Computed values

r²SCAN predicts that CaF6MgZn [P-31c] has a mean phonon frequency (Ca) of 225 cm-1, a mean phonon frequency (Mg) of 354 cm-1, a mean phonon frequency (Zn) of 194 cm-1 and a mean phonon frequency (F) of 286 cm-1. r2SCAN+rVV10 gives AsCa2MgSb [Cmc21] a computed band gap of 1.37 eV. r2SCAN+rVV10 predicts that 1T-ZrSe2 [P-3m1] has a vibrational free energy (50 K) of 27 meV/atom, a vibrational free energy (100 K) of 22 meV/atom, a vibrational free energy (200 K) of 1 meV/atom, a vibrational free energy (298 K) of -31 meV/atom, a vibrational free energy (600 K) of -174 meV/atom and a vibrational free energy (1000 K) of -423 meV/atom. r2SCAN + SOC predicts that electrons in PtSnS4 [P2/m] (remark: The undoped crystal's own electrons and holes change the coefficient by 10 μV/K or more up to 10¹⁸ per cm³ at 900 K, and the second set's often at heavier doping and lower temperature too. Those values hang on the gap, and on giving electrons and holes the same relaxation time. r2SCAN usually makes a gap too narrow. HSE06 gives these bands a gap of 1.82 eV) has a highest power factor over relaxation time (300 K) of 20 ×10¹⁰ W/(m K² s), a highest power factor over relaxation time (600 K) of 51 ×10¹⁰ W/(m K² s) and a highest power factor over relaxation time (900 K) of 74 ×10¹⁰ W/(m K² s). HSE06 + SOC predicts that holes in Ba2CaSnTe4 [P2/m] has a highest power factor over relaxation time (300 K) of 19 ×10¹⁰ W/(m K² s), a highest power factor over relaxation time (600 K) of 27 ×10¹⁰ W/(m K² s) and a highest power factor over relaxation time (900 K) of 29 ×10¹⁰ W/(m K² s). r²SCAN gives La3NOSe2 [C2/m] a rms displacement at 298 K (La, a) of 0.084 Å, a rms displacement at 298 K (La, b) of 0.078 Å, a rms displacement at 298 K (La, c) of 0.084 Å, a rms displacement at 298 K (O, a) of 0.089 Å, a rms displacement at 298 K (O, b) of 0.092 Å and a rms displacement at 298 K (O, c) of 0.097 Å. r²SCAN gives PbSb2O6-type SrSb2O6 [P-31m] (at 300 K) a median speed (heat carriers along the best direction) of 2.3 km/s and a median lifetime (heat carriers along the best direction) of 14 ps. r2SCAN+U+rVV10 gives Br3KMn [Pnma] (300 K) a median speed (heat carriers along the best direction) of 1.3 km/s and a median lifetime (heat carriers along the best direction) of 3.2 ps.